Simulation summary

When AsMoNb2Sb2Te4(100) (I-42m) is calculated with r2SCAN+rVV10, the vacuum work function is 4.47 eV.

We ran r2SCAN on the (10-10) surface of MgBeBN (P-3m1) and found that its vacuum work function is 3.31 eV.

We ran r2SCAN on nickel monosulfide(111) (Fm-3m) (spin-paired calculation) and found that its vacuum work function is 5.05 eV.

When the (210) surface of IrO2 (Pa-3) is calculated with r2SCAN, the vacuum work function is 5.72 eV.

We ran r2SCAN on tetragonal NiZn(100) (spin-paired calculation) and found that its vacuum work function is 3.98 eV.

We ran r2SCAN on Si6TaW2(100) (C222) and found that its vacuum work function is 4.39 eV.

When tantalum diantimonide(10-1) (C2/m) is calculated with r2SCAN, the vacuum work function is 4.86 eV.

When scandium monosulfide(10-10) (P63/mmc) is calculated with r2SCAN, the vacuum work function is 3.60 eV.

When the (100) surface of TiBi4 (P4/mcc) is calculated with r2SCAN+rVV10, the vacuum work function is 4.51 eV.

When Mo5Ru(02-21) (P-3m1) is calculated with r2SCAN+rVV10, the vacuum work function is 3.94 eV.

When Sn4Tl(10-11) (R-3m) is calculated with r2SCAN, the vacuum work function is 4.20 eV.

We ran r2SCAN on S6SbY6(02-21) (R-3) and found that its vacuum work function is 3.03 eV.